DFT results

H2O adsorbed on the (0001) surface of ruthenium precovered with 0.6 p-cymene per nm², 1.59 nm² cell, cymene: p-cymene by RPBE//rev-vdW-DF2 (remark: the same calculation in rev-vdW-DF2 missed its lab check on clean surfaces; the clean surface's cell may differ in width) → change in adsorption energy from the clean surface (positive if weaker) 0.06 eV